Compound & Space group & Method & Calculated bandgap energy [eV] \\
\hline
indium tungsten oxide (In6WO12) & R-3, No. 148 & hybrid DFT (HSE06) & 3.7 \\
monoclinic CaGa2O4 & - & r2SCANh & 4.7 \\